Calculated properties

Formula; System; Theory; Remark; ¹⁷O quadrupolar coupling constant C_Q [MHz]
amorphous InGaZnO₄ with a low mass density of 5.24 g cm⁻³; O atom (bonded to 2 In and 1 Zn at 1.90 to 2.09 Å), defect-free, quenched sample 3; HSE06 on r²SCAN geometries; "such values missed their lab check; a learned potential made the glass"; 4.17